DFT results

With PBEsol, we obtain for Mg2Zn3SSe4 in R3m (remark: without LO-TO splitting) a maximum zone-center phonon frequency (no LO-TO splitting) of 334 cm⁻¹.